First-principles data

* tetragonal In2ZrBr6 (I4/m): r2SCAN+rVV10 crystallographic density Dx 4.70 g/cm³, ΔE vs. competing phases 5 meV per atom, atomization energy per atom 3.48 eV/atom
* ThHf2Te6 (R-3): r2SCAN+rVV10 atomic volume 33.9 A^3/atom